Calculated properties

r2SCAN+rVV10 run on SrSi₂O₅ [No. 62] (remark: without LO-TO splitting) finished: highest phonon wavenumber at q = 0 (without LO–TO splitting) = 1176 1/cm